When the palladium tin phosphide Pd6Sn2P (P31m, no. 157) is calculated with DFT-PBEsol, the density of states within about 0.4 eV of the Fermi level is 0.270 states/eV per atom.

We ran DFT-PBEsol on the point defect Ta_i⁰ in Ta2Ni5 intermetallic (C2/c, no. 15) (28-atom simulation cell) and found that its density of states within about 0.4 eV of the Fermi level is 0.686 states/eV per atom.